First-principles data

PBEsol gives SnGeTe2 (space group P4/mmm) a formation energy of -0.16 eV per atom.
MACE-MPA-0 (machine-learned potential) predicts that Ba2TiRuO6 (space group Fm-3m) has a formation energy of -2.57 eV per atom.